Calculations on Nb2TiSnS8 (P-1) with rVV10 yield a bulk elastic modulus of 38 GPa.

Calculations on MgY2Rh2 (Immm) (at 3 GPa) with r2SCAN+SOC yield an average volume per atom of 20.2 Å³/atom.

Calculations on HfV3S6 (R-3) with DFT (PBEsol) (remark: doubtful) yield a directional harmonic mean hole mass ⟨1/m_h*⟩⁻¹ of 0.830 m_0.

With DD-PBE0, we obtain for Pb2ZnSe3 (Cc) a calculated direct band gap of 1.980 eV.

With hybrid DFT (HSE06), we obtain for RbNa2As (Fm-3m) a calculated E_gap of 1.11 eV.

Calculations on PdCuPO (P4/nmm) with DFT (r2SCAN) yield a lowest q = 0 optical phonon frequency ν_opt (minus sign if imaginary) of 42.86 1/cm.

Calculations on YAl3O6 (R3) (+0.75% uniaxial strain along [0001]) with BLYP yield an average volume per atom of 10.3 Å³/atom.

Calculations on Fe2Co4AlGaC2 (I4/mmm) with mBEEF yield a magnetization M of 0.78 μB per atom.

With PET-OMAD-S (machine-learned potential), we obtain for RhIn2 (Fm-3m) (on the lattice of AuIn2) a lowest q = 0 optical phonon frequency ν_opt (minus sign if imaginary) of 113.2 1/cm.

With PET-OMAD-S (machine-learned potential), we obtain for ZnSiN2 (I-42d) (+0.5% biaxial strain in the (001) plane) an average volume per atom of 10.3 Å³/atom.

Calculations on KHI2 (C2/c) with DFT (PBEsol) yield an average volume per atom of 37.7 Å³/atom.

With DFT (PBEsol), we obtain for Hf4LiCu (Cmmm) (remark: without LO-TO splitting) a top zone-centre optical mode of 438 1/cm.

With DFT (PBEsol), we obtain for Sn2HgO2Cl2 (C2/m) a directional harmonic mean hole mass ⟨1/m_h*⟩⁻¹ of 1.072 m_0, a VRH shear modulus G of 11.49 GPa, a Hill Young's modulus E_H of 29.65 GPa, a maximum phonon frequency at Γ (simulation cell) of 504.6 1/cm, a ν (Hill average) of 0.290 and a longitudinal wave velocity of the polycrystalline aggregate of 2.537 km s⁻¹.

With SevenNet-l3i5 (machine-learned potential), we obtain for TaRh2 (Cmcm) (-2.4% biaxial strain in the (010) plane) an average volume per atom of 15.2 Å³/atom.

Calculations on tin disulfide (Pbcn) with DFT (r2SCAN) yield a lattice parameter a of 5.848 Å, a length of lattice vector b of 7.234 Å, a lattice parameter c of 6.372 Å, a density of 4.506 g/cc, a nearest-neighbor distance averaged over all atoms of 2.527 Å and an average nearest-neighbor distance around Sn (CN = 6) of 2.572 Å. In the lab, SnS2 (hexagonal, P-3m1) shows a density of 4.5 g/cm³.

Calculations on Mg2CaBN3 (P63/mmc) with DFT (PBEsol) yield a calculated E_gap of 0.00 eV.